Relaxed structures from a DFT study of these cases:
- an O vacancy with added H near the interface of amorphous Al2O3 on β-Ga2O3(-201)
- an O vacancy near the interface of amorphous Al2O3 on β-Ga2O3(-201)

They can include metastable forms and reference structures, such as a clean host or a free molecule. Learned potentials proposed many of the starting structures, and made any amorphous part.

A periodic cell (Al48Ga60HO161, charge +3), relaxed in r2SCAN:
270
Lattice="10.5862 0 0 0.3246 10.5813 0 0 0 25.3893" pbc="T T T"
Al 0.457 9.945 0.033
Ga 5.957 8.694 0.119
Ga 3.672 6.669 0.214
Ga 7.821 0.159 0.429
Ga 9.875 2.257 0.36
Ga 1.686 4.241 0.466
O 3.38 4.867 0.815
O 5.45 6.948 0.768
O 7.607 9.072 1.014
O 0.984 2.669 1.085
O 0.402 5.528 1.073
O 4.763 9.967 1.099
O 9.584 0.473 1.177
O 3.882 1.926 1.242
O 6.204 4.032 1.157
O 8.389 6.147 1.16
O 6.649 1.446 1.262
O 2.608 7.71 1.277
O 10.488 8.5 1.299
O 1.843 10.44 1.313
O 8.803 3.399 1.398
Ga 6.467 5.887 2.011
Ga 4.34 3.768 2.088
Ga 2.078 1.61 2.242
Ga 8.696 8.028 2.184
Ga 3.21 9.289 2.175
Ga 1.039 7.196 2.251
Ga 5.069 0.804 2.432
Ga 7.267 2.907 2.492
Ga 9.382 4.959 2.483
Ga 10.844 10.12 2.636
O 4.936 5.328 3.115
O 7.112 7.375 3.14
O 2.759 3.227 3.156
O 3.317 0.393 3.299
O 5.503 2.539 3.338
O 9.895 6.726 3.259
O 7.663 4.651 3.356
O 2.077 6.039 3.425
O 4.287 8.195 3.415
O 1.49 8.838 3.405
O 9.254 9.455 3.446
O 0.627 1.086 3.49
O 6.461 10.259 3.502
O 8.33 1.773 3.595
O 10.522 3.934 3.563
Ga 3.782 6.507 3.971
Ga 5.984 8.546 4.023
Ga 1.657 4.369 4.078
Ga 7.794 0.111 4.162
Ga 10.01 2.275 4.161
Ga 9.765 6.88 5.137
Ga 3.202 0.519 5.163
Ga 5.385 2.648 5.204
Ga 7.569 4.768 5.213
Ga 1.391 8.951 5.251
O 4.904 0.956 5.717
O 9.276 5.203 5.726
O 0.863 7.273 5.737
O 3.08 9.425 5.747
O 7.086 3.08 5.75
O 4.228 3.845 5.941
O 1.499 4.488 5.94
O 6.412 5.964 5.94
O 3.672 6.605 5.872
O 8.613 8.057 5.939
O 5.866 8.709 5.902
O 7.691 0.262 6
O 2.067 1.716 5.963
O 9.879 2.392 6.005
O 10.799 10.167 5.972
Ga 4.858 5.383 6.948
Ga 0.509 1.135 6.986
Ga 8.111 2.027 7.021
Ga 2.684 3.253 6.976
Ga 10.298 4.141 6.993
Ga 1.907 6.23 6.963
Ga 7.057 7.491 6.957
Ga 4.106 8.35 6.95
Ga 9.238 9.591 6.983
Ga 6.26 10.485 6.98
O 9.325 0.772 8
O 6.549 1.448 8.015
O 0.931 2.899 8
O 8.739 3.571 8.02
O 3.113 5.019 7.995
O 0.356 5.659 8.01
O 5.284 7.118 7.981
O 2.533 7.777 7.961
O 7.466 9.226 7.986
O 4.721 9.889 7.986
O 1.545 0.065 8.217
O 3.723 2.195 8.217
O 5.894 4.325 8.219
O 8.088 6.428 8.212
O 10.272 8.527 8.219
Ga 3.243 0.506 8.764
Ga 5.404 2.651 8.798
Ga 7.582 4.763 8.801
Ga 9.783 6.849 8.79
Ga 1.388 8.959 8.771
Ga 5.188 7.226 9.848
Ga 7.361 9.343 9.844
Ga 9.213 0.892 9.852
Ga 0.814 3.026 9.857
Ga 2.991 5.136 9.86
O 0.319 1.344 10.414
O 2.506 3.46 10.441
O 6.875 7.668 10.429
O 9.046 9.796 10.423
O 4.677 5.567 10.462
O 3.129 0.625 10.627
O 8.051 2.091 10.621
O 10.246 4.221 10.642
O 4.016 8.403 10.629
O 1.268 9.077 10.631
O 6.197 10.548 10.605
O 5.29 2.773 10.672
O 7.49 4.881 10.669
O 1.844 6.316 10.681
O 9.679 6.975 10.658
Ga 1.366 0.261 11.615
Ga 6.494 1.504 11.617
Ga 8.686 3.637 11.63
Ga 10.098 8.719 11.648
Ga 4.651 9.954 11.607
Ga 3.539 2.398 11.684
Ga 5.703 4.513 11.717
Ga 0.274 5.75 11.685
Ga 7.908 6.609 11.702
Ga 2.468 7.849 11.669
O 10.722 10.262 12.641
O 4.746 1.144 12.692
O 1.995 1.785 12.667
O 6.946 3.271 12.704
O 6.346 6.039 12.712
O 8.549 8.148 12.678
O 2.889 9.598 12.653
O 9.718 2.564 12.835
O 4.147 3.937 12.774
O 9.138 5.402 12.772
O 0.703 7.529 12.765
O 5.676 8.885 12.849
O 7.509 0.44 12.857
O 1.301 4.674 12.908
O 3.459 6.823 13.017
Ga 9.223 0.879 13.331
Ga 0.82 2.981 13.401
Ga 7.371 9.325 13.391
Ga 2.949 5.143 13.521
Ga 5.184 7.23 13.484
Al 2.798 9.745 14.406
Al 4.688 1.165 14.469
Al 6.956 3.358 14.47
Al 9.166 5.477 14.584
Al 0.568 7.681 14.558
O 4.457 10.136 14.946
O 6.282 1.774 15.009
O 8.575 3.843 15.038
O 1.292 0.246 15.149
O 0.219 6.007 15.08
O 2.172 8.257 15.129
O 9.07 0.989 15.184
O 5.808 4.534 15.236
O 7.265 9.463 15.25
O 3.542 2.283 15.296
O 0.751 2.949 15.256
O 5.356 7.321 15.336
O 2.892 4.957 15.429
O 8.075 6.639 15.387
O 10 8.771 15.389
Al 4.242 3.849 15.824
Al 1.864 1.714 15.974
Al 7.318 0.623 16.057
Al 6.517 6.12 16.083
Al 5.566 9.021 16.146
Al 9.598 2.753 16.214
Al 10.49 10.371 16.17
Al 1.274 5.237 16.419
Al 8.511 8.261 16.418
Al 2.356 8.354 16.916
O 5.681 0.092 17.083
O 0.087 1.409 17.135
O 7.9 2.239 17.073
O 10.232 4.316 17.107
O 8.729 10.192 17.223
O 1.524 6.848 17.305
O 6.755 7.941 17.306
O 3.963 9.051 17.25
O 2.618 1.061 17.529
O 4.8 3.624 17.53
O 7.087 5.064 17.51
O 1.039 9.477 17.467
O 9.384 7.219 17.712
Al 4.103 0.127 17.912
Al 6.653 3.302 17.854
O 1.998 4.292 17.94
Al 1.084 0.467 18.271
Al 8.472 5.822 18.393
Al 7.718 0.558 18.746
Al 0.291 4.215 18.74
Al 3.573 4.172 18.714
Al 0.406 7.519 18.667
O 6.475 1.973 19.079
Al 6.675 8.194 19.092
H 8.902 4.41 19.163
O 0.243 5.854 19.55
O 4.135 5.57 19.625
O 2.107 7.987 19.619
O 4.329 0.444 19.664
O 7.59 6.741 19.676
O 4.962 8.318 19.692
O 7.531 9.628 19.658
O 9.06 0.758 19.878
O 0.507 2.89 19.877
O 10.29 8.664 19.925
O 1.083 0.207 19.953
O 3.468 2.955 20.003
Al 3.6 7.195 20.082
Al 5.137 2.097 20.299
Al 4.431 9.694 20.781
Al 10.485 1.339 20.902
Al 1.952 3.066 20.89
Al 1.235 9.132 20.91
Al 9 9.664 20.878
O 5.804 3.732 20.97
Al 5.015 5.313 21.316
Al 0.341 5.844 21.307
Al 7.995 6.512 21.382
O 1.665 4.673 21.695
O 9.252 5.274 21.83
O 4.076 6.88 21.771
O 2.918 9.461 21.765
O 8.63 8.079 21.91
O 10.56 10.284 21.908
O 5.366 1.496 21.977
O 1.543 1.81 21.987
O 6.401 6.269 22.029
O 0.892 7.379 21.986
O 5.555 9.325 22.075
O 9.473 2.244 22.223
O 7.794 0.034 22.293
Al 6.133 0.094 22.749
Al 5.608 3.159 22.77
O 4.289 4.428 22.762
Al 5.474 7.652 22.813
Al 8.887 3.781 22.901
Al 9.243 0.675 23.235
Al 2.653 4.775 23.198
O 7.191 3.724 23.493
Al 3.108 9.431 23.564
Al 1.735 1.726 23.719
Al 0.982 7.394 23.733
Al 8.632 8.287 23.689
O 6.918 7.963 23.977
O 3.058 0.546 24.115
O 2.062 3.418 24.165
O 2.199 6.164 24.207
O 9.869 7.046 24.227
O 4.273 8.173 24.178
O 1.521 8.979 24.25
O 0.22 1.041 24.361
O 5.282 2.419 24.412
O 9.754 4.162 24.406
O 9.398 9.74 24.386
O 6.198 10.507 24.501
O 8.255 1.68 24.672
Al 4.488 0.975 25.167
Al 6.832 2.895 25.161
Al 9.59 5.669 25.302

A periodic cell (Al48Ga60HO161, net moment 1 μB), relaxed in r2SCAN:
270
Lattice="10.5862 0 0 0.3246 10.5813 0 0 0 25.3893" pbc="T T T"
Al 0.454 9.931 0.026
Ga 5.966 8.678 0.114
Ga 3.675 6.654 0.22
Ga 7.819 0.145 0.41
Ga 9.873 2.242 0.354
Ga 1.687 4.23 0.462
O 3.38 4.853 0.808
O 5.446 6.939 0.763
O 7.607 9.069 1.01
O 0.981 2.658 1.075
O 0.402 5.518 1.059
O 8.39 6.135 1.146
O 4.766 9.953 1.087
O 9.581 0.464 1.168
O 6.649 1.436 1.245
O 3.882 1.911 1.231
O 6.201 4.021 1.151
O 2.603 7.699 1.264
O 10.487 8.493 1.291
O 1.843 10.428 1.303
O 8.796 3.387 1.379
Ga 6.452 5.882 2.014
Ga 4.34 3.759 2.084
Ga 2.076 1.596 2.232
Ga 1.039 7.187 2.241
Ga 8.688 8.022 2.177
Ga 3.212 9.273 2.16
Ga 5.066 0.788 2.419
Ga 7.267 2.896 2.48
Ga 9.376 4.947 2.469
Ga 10.84 10.109 2.627
O 2.757 3.212 3.146
O 4.937 5.308 3.116
O 7.117 7.358 3.137
O 9.895 6.715 3.246
O 3.315 0.379 3.289
O 5.504 2.52 3.328
O 7.666 4.633 3.348
O 2.074 6.028 3.415
O 4.287 8.182 3.403
O 1.489 8.827 3.397
O 9.255 9.444 3.441
O 0.626 1.074 3.479
O 10.521 3.923 3.55
O 6.457 10.248 3.497
O 8.328 1.76 3.585
Ga 3.785 6.491 3.959
Ga 5.986 8.527 4.014
Ga 1.658 4.357 4.068
Ga 7.793 0.097 4.154
Ga 10.009 2.263 4.15
Ga 9.755 6.878 5.123
Ga 3.195 0.514 5.152
Ga 5.379 2.643 5.192
Ga 7.562 4.764 5.202
Ga 1.384 8.947 5.242
O 4.896 0.952 5.716
O 9.268 5.201 5.724
O 0.851 7.272 5.739
O 3.069 9.425 5.75
O 7.077 3.077 5.75
O 4.223 3.837 5.937
O 1.492 4.483 5.933
O 6.408 5.957 5.938
O 3.665 6.6 5.866
O 8.607 8.053 5.938
O 5.86 8.704 5.898
O 7.685 0.258 5.994
O 2.063 1.711 5.958
O 9.873 2.387 5.997
O 10.794 10.162 5.97
Ga 4.854 5.376 6.937
Ga 7.055 7.484 6.948
Ga 4.1 8.345 6.943
Ga 0.507 1.127 6.975
Ga 8.105 2.023 7.014
Ga 2.681 3.246 6.967
Ga 10.292 4.138 6.986
Ga 1.902 6.227 6.955
Ga 9.236 9.582 6.973
Ga 6.254 10.478 6.974
O 9.32 0.768 7.997
O 6.547 1.439 8.018
O 0.926 2.893 7.996
O 8.738 3.563 8.022
O 3.108 5.013 7.99
O 0.356 5.651 8.014
O 5.281 7.113 7.979
O 2.532 7.768 7.966
O 7.463 9.222 7.984
O 4.719 9.881 7.99
O 1.537 0.064 8.223
O 3.715 2.194 8.223
O 5.885 4.323 8.224
O 8.081 6.426 8.218
O 10.265 8.526 8.225
Ga 3.239 0.501 8.759
Ga 5.4 2.645 8.793
Ga 7.578 4.758 8.794
Ga 9.78 6.844 8.784
Ga 1.384 8.954 8.766
Ga 9.203 0.895 9.843
Ga 0.804 3.03 9.847
Ga 5.177 7.229 9.84
Ga 7.351 9.346 9.837
Ga 2.981 5.141 9.851
O 0.304 1.353 10.427
O 6.86 7.677 10.443
O 9.03 9.805 10.437
O 2.491 3.47 10.453
O 4.662 5.575 10.475
O 3.12 0.628 10.631
O 8.043 2.091 10.631
O 4.009 8.403 10.641
O 1.258 9.081 10.635
O 6.189 10.549 10.615
O 5.281 2.776 10.677
O 10.239 4.222 10.652
O 7.48 4.883 10.673
O 1.837 6.318 10.693
O 9.671 6.98 10.662
Ga 1.356 0.264 11.613
Ga 6.485 1.506 11.617
Ga 8.677 3.638 11.627
Ga 10.089 8.723 11.646
Ga 4.643 9.955 11.607
Ga 3.53 2.401 11.68
Ga 5.695 4.517 11.715
Ga 0.265 5.753 11.682
Ga 7.899 6.615 11.697
Ga 2.458 7.853 11.67
O 10.714 10.263 12.65
O 4.737 1.149 12.699
O 1.988 1.788 12.673
O 6.938 3.276 12.713
O 6.341 6.04 12.724
O 8.543 8.149 12.69
O 2.878 9.601 12.662
O 9.705 2.571 12.847
O 4.141 3.938 12.787
O 9.13 5.412 12.775
O 0.694 7.538 12.777
O 7.497 0.447 12.871
O 1.289 4.683 12.919
O 5.666 8.892 12.862
O 3.446 6.832 13.032
Ga 9.215 0.882 13.331
Ga 0.812 2.985 13.397
Ga 7.364 9.328 13.395
Ga 2.941 5.147 13.523
Ga 5.177 7.232 13.485
Al 2.783 9.752 14.412
Al 4.676 1.172 14.473
Al 6.949 3.366 14.477
Al 9.155 5.492 14.579
Al 0.559 7.691 14.566
O 4.441 10.144 14.949
O 6.269 1.783 15.014
O 8.569 3.86 15.036
O 1.28 0.263 15.139
O 0.205 6.017 15.085
O 2.159 8.268 15.147
O 9.063 0.995 15.187
O 5.8 4.544 15.24
O 3.532 2.293 15.299
O 0.744 2.963 15.254
O 5.343 7.328 15.343
O 7.254 9.467 15.257
O 2.884 4.969 15.439
O 8.062 6.651 15.386
O 9.989 8.779 15.399
Al 4.233 3.858 15.826
Al 1.848 1.722 15.977
Al 7.305 0.634 16.071
Al 6.508 6.134 16.09
Al 5.551 9.03 16.148
Al 9.592 2.768 16.21
Al 10.488 10.384 16.174
Al 1.26 5.246 16.425
Al 8.501 8.268 16.429
Al 2.334 8.365 16.943
O 7.896 2.272 17.045
O 5.656 0.098 17.068
O 0.084 1.431 17.131
O 10.23 4.325 17.109
O 8.713 10.205 17.227
O 1.493 6.856 17.308
O 6.742 7.942 17.309
O 3.95 9.056 17.253
O 2.61 1.074 17.524
O 4.798 3.627 17.529
O 7.075 5.071 17.509
O 1.037 9.512 17.45
O 9.363 7.211 17.712
Al 4.087 0.133 17.912
Al 6.655 3.305 17.857
O 1.998 4.295 17.937
Al 1.071 0.486 18.285
Al 8.466 5.811 18.401
Al 0.291 4.206 18.741
Al 3.57 4.168 18.716
Al 0.376 7.513 18.697
Al 7.741 0.541 18.788
O 6.479 1.965 19.063
Al 6.672 8.181 19.101
H 8.877 4.393 19.157
O 0.235 5.834 19.548
O 4.134 5.567 19.619
O 2.124 7.983 19.591
O 4.339 0.438 19.658
O 7.578 6.724 19.679
O 4.96 8.31 19.69
O 7.531 9.608 19.659
O 9.073 0.741 19.874
O 0.514 2.881 19.866
O 10.304 8.642 19.917
O 1.137 0.222 19.95
O 3.47 2.944 19.992
Al 3.6 7.191 20.092
Al 5.149 2.092 20.293
Al 4.431 9.691 20.779
Al 10.482 1.311 20.888
Al 1.954 3.041 20.889
Al 1.23 9.156 20.858
Al 9.038 9.629 20.862
O 5.808 3.724 20.958
Al 5.018 5.301 21.317
Al 0.337 5.829 21.309
Al 8 6.5 21.389
O 1.668 4.654 21.683
O 9.25 5.249 21.817
O 4.081 6.864 21.77
O 2.923 9.442 21.753
O 8.635 8.05 21.91
O 10.58 10.271 21.9
O 5.382 1.482 21.963
O 1.57 1.8 21.992
O 6.401 6.255 22.026
O 0.91 7.342 21.986
O 5.562 9.315 22.061
O 9.488 2.228 22.221
O 8.131 10.578 22.289
Al 6.152 0.077 22.741
O 4.285 4.411 22.749
Al 5.613 3.145 22.768
Al 5.483 7.646 22.815
Al 8.895 3.752 22.894
Al 9.249 0.661 23.215
Al 2.651 4.761 23.191
O 7.196 3.718 23.482
Al 3.105 9.419 23.554
Al 1.738 1.716 23.716
Al 0.983 7.38 23.725
Al 8.623 8.284 23.672
O 6.915 7.949 23.976
O 3.062 0.533 24.107
O 2.066 3.407 24.162
O 2.2 6.149 24.201
O 9.868 7.04 24.22
O 4.27 8.166 24.162
O 1.521 8.966 24.241
O 0.226 1.026 24.357
O 5.283 2.416 24.4
O 9.762 4.161 24.389
O 9.405 9.729 24.379
O 6.202 10.494 24.488
O 8.257 1.669 24.657
Al 4.5 0.968 25.152
Al 6.83 2.886 25.153
Al 9.589 5.661 25.29

A periodic cell (Al48Ga60HO161, charge +3), relaxed in r2SCAN:
270
Lattice="10.5862 0 0 0.3246 10.5813 0 0 0 25.3893" pbc="T T T"
Al 0.441 9.951 0.04
Ga 5.957 8.686 0.112
Ga 3.669 6.665 0.24
Ga 7.803 0.157 0.412
Ga 9.864 2.247 0.379
Ga 1.677 4.242 0.487
O 3.37 4.865 0.824
O 5.437 6.953 0.771
O 7.596 9.078 1.011
O 0.974 2.669 1.092
O 0.393 5.534 1.073
O 4.76 9.967 1.093
O 9.564 0.475 1.18
O 6.637 1.448 1.249
O 3.88 1.929 1.243
O 6.197 4.036 1.156
O 8.382 6.154 1.159
O 2.595 7.713 1.276
O 10.477 8.505 1.299
O 1.832 10.445 1.32
O 8.796 3.404 1.388
Ga 6.446 5.897 2.017
Ga 4.335 3.769 2.092
Ga 2.07 1.607 2.245
Ga 1.03 7.202 2.247
Ga 8.678 8.036 2.179
Ga 3.207 9.289 2.159
Ga 5.061 0.801 2.42
Ga 7.261 2.91 2.477
Ga 9.371 4.961 2.473
Ga 10.832 10.121 2.637
O 4.933 5.319 3.127
O 7.11 7.369 3.149
O 2.753 3.221 3.165
O 3.311 0.39 3.298
O 5.502 2.532 3.335
O 9.889 6.725 3.257
O 7.662 4.644 3.355
O 2.063 6.043 3.431
O 4.274 8.199 3.419
O 1.479 8.836 3.405
O 0.618 1.083 3.498
O 9.248 9.453 3.453
O 6.445 10.265 3.511
O 8.315 1.78 3.598
O 10.509 3.941 3.568
Ga 3.777 6.504 3.951
Ga 5.977 8.542 4.006
Ga 7.786 0.112 4.147
Ga 10 2.276 4.147
Ga 1.648 4.369 4.067
Ga 9.755 6.879 5.122
Ga 3.195 0.515 5.151
Ga 5.38 2.647 5.189
Ga 7.563 4.768 5.199
Ga 1.383 8.948 5.24
O 4.887 0.965 5.734
O 9.261 5.212 5.747
O 7.069 3.091 5.771
O 0.841 7.282 5.76
O 3.059 9.436 5.77
O 1.491 4.487 5.941
O 6.412 5.957 5.949
O 3.663 6.604 5.87
O 8.608 8.05 5.946
O 5.856 8.709 5.9
O 7.683 0.263 5.995
O 2.068 1.708 5.974
O 9.871 2.394 6.003
O 4.228 3.835 5.952
O 10.797 10.159 5.982
Ga 4.854 5.381 6.926
Ga 1.901 6.228 6.948
Ga 7.053 7.487 6.937
Ga 4.1 8.345 6.935
Ga 0.505 1.129 6.963
Ga 8.105 2.026 7.005
Ga 2.68 3.248 6.959
Ga 10.292 4.141 6.984
Ga 9.232 9.583 6.958
Ga 6.253 10.48 6.964
O 9.318 0.769 7.992
O 6.551 1.438 8.026
O 0.925 2.897 8.002
O 8.742 3.56 8.039
O 3.107 5.017 7.991
O 0.36 5.648 8.031
O 5.278 7.116 7.978
O 2.534 7.764 7.976
O 7.46 9.224 7.98
O 4.72 9.883 7.994
O 1.522 0.077 8.241
O 3.703 2.209 8.242
O 5.876 4.34 8.242
O 8.07 6.438 8.233
O 10.249 8.537 8.24
Ga 3.235 0.505 8.733
Ga 1.378 8.956 8.738
Ga 5.4 2.65 8.765
Ga 7.578 4.763 8.776
Ga 9.776 6.847 8.765
Ga 9.206 0.884 9.821
Ga 0.807 3.026 9.84
Ga 2.987 5.138 9.833
Ga 5.18 7.228 9.826
Ga 7.351 9.339 9.82
O 0.289 1.361 10.447
O 2.482 3.483 10.477
O 4.655 5.584 10.49
O 6.853 7.682 10.455
O 9.018 9.811 10.453
O 3.113 0.634 10.619
O 8.061 2.071 10.648
O 4.012 8.406 10.623
O 1.252 9.065 10.62
O 6.188 10.541 10.601
O 5.291 2.779 10.662
O 10.252 4.206 10.683
O 7.493 4.881 10.672
O 1.852 6.293 10.724
O 9.669 6.969 10.659
Ga 1.358 0.26 11.586
Ga 6.479 1.496 11.582
Ga 3.532 2.387 11.649
Ga 8.681 3.624 11.614
Ga 2.463 7.863 11.635
Ga 10.088 8.704 11.619
Ga 4.641 9.954 11.577
Ga 5.72 4.513 11.682
Ga 0.262 5.75 11.68
Ga 7.9 6.613 11.688
O 2.865 9.606 12.638
O 10.726 10.234 12.642
O 4.732 1.15 12.672
O 1.984 1.79 12.685
O 6.961 3.277 12.704
O 6.346 6.035 12.725
O 8.544 8.142 12.695
O 4.172 3.92 12.782
O 9.146 5.415 12.801
O 0.679 7.514 12.783
O 7.464 0.45 12.872
O 9.69 2.57 12.889
O 5.65 8.904 12.858
O 1.271 4.698 12.974
O 3.446 6.867 13.015
Ga 9.2 0.851 13.235
Ga 0.809 2.986 13.4
Ga 2.971 5.161 13.385
Ga 7.352 9.321 13.368
Ga 5.182 7.24 13.462
Al 4.646 1.176 14.434
Al 2.752 9.776 14.379
Al 6.97 3.362 14.454
Al 0.538 7.713 14.549
Al 9.185 5.484 14.587
O 4.408 10.158 14.932
O 6.236 1.799 15.015
O 1.246 0.282 15.139
O 9.025 0.941 15.125
O 8.605 3.85 15.075
O 2.13 8.297 15.148
O 3.484 2.31 15.246
O 5.845 4.536 15.228
O 0.234 6.014 15.2
O 7.227 9.451 15.244
O 0.651 2.991 15.305
O 3.008 5.047 15.344
O 5.339 7.334 15.332
O 8.084 6.608 15.44
O 9.966 8.784 15.378
Al 4.262 3.846 15.719
Al 1.827 1.743 15.969
Al 9.502 2.497 15.973
Al 7.218 0.588 16.066
Al 6.482 6.135 16.074
Al 5.518 9.038 16.132
Al 10.473 10.356 16.169
Al 1.589 5.512 16.318
Al 8.485 8.307 16.419
Al 2.342 8.479 16.94
O 5.631 0.115 17.043
O 7.883 2.309 17.013
O 10.589 1.448 17.116
O 3.955 9.106 17.247
O 8.684 10.221 17.205
O 1.613 6.939 17.35
O 6.763 7.928 17.32
O 2.561 1.113 17.519
O 4.708 3.627 17.453
O 6.995 5.071 17.541
O 1.005 9.553 17.461
O 9.432 7.278 17.677
Al 6.524 3.289 17.773
O 1.875 4.349 17.767
Al 4.064 0.178 17.912
H 8.931 3.557 18.013
O 9.449 4.386 18.049
Al 8.407 5.959 18.244
Al 1.009 0.541 18.309
Al 3.509 4.185 18.658
Al 0.413 7.601 18.741
Al 7.738 0.543 18.806
Al 0.445 4.308 18.866
O 6.446 1.982 19.007
Al 6.662 8.194 19.122
O 4.325 0.465 19.648
O 4.04 5.59 19.551
O 0.278 5.904 19.59
O 7.629 6.711 19.648
O 2.111 8.054 19.603
O 4.952 8.33 19.676
O 7.536 9.618 19.659
O 9.085 0.802 19.851
O 0.571 2.927 19.877
O 3.426 2.972 19.93
O 10.296 8.695 19.937
O 1.131 0.265 19.965
Al 3.576 7.223 20.079
Al 5.132 2.117 20.279
Al 4.422 9.719 20.785
Al 10.487 1.33 20.928
O 5.776 3.747 20.909
Al 1.227 9.199 20.903
Al 9.032 9.649 20.899
Al 1.984 3.058 20.953
Al 4.989 5.317 21.299
Al 0.34 5.877 21.367
Al 8.002 6.517 21.389
O 1.662 4.683 21.706
O 4.064 6.871 21.742
O 9.245 5.251 21.773
O 2.923 9.475 21.766
O 5.373 1.504 21.942
O 8.629 8.065 21.914
O 10.569 10.302 21.912
O 1.569 1.809 22.022
O 6.384 6.281 21.972
O 0.913 7.395 22.012
O 5.571 9.331 22.044
O 9.487 2.254 22.221
O 7.8 0.034 22.277
Al 6.144 0.099 22.741
O 4.264 4.41 22.719
Al 5.601 3.158 22.762
Al 5.476 7.665 22.808
Al 8.888 3.769 22.904
Al 9.231 0.693 23.239
Al 2.65 4.785 23.223
O 7.181 3.738 23.461
Al 3.105 9.446 23.574
Al 8.615 8.293 23.688
Al 1.731 1.735 23.755
Al 0.987 7.413 23.758
O 6.906 7.948 23.97
O 3.059 0.556 24.125
O 2.057 3.432 24.181
O 2.208 6.18 24.216
O 9.867 7.057 24.223
O 4.27 8.184 24.153
O 1.518 9 24.259
O 0.21 1.049 24.374
O 5.277 2.431 24.393
O 9.75 4.197 24.384
O 9.388 9.749 24.381
O 6.198 10.507 24.487
O 8.247 1.694 24.661
Al 6.819 2.908 25.149
Al 4.5 0.986 25.162
Al 9.58 5.682 25.3
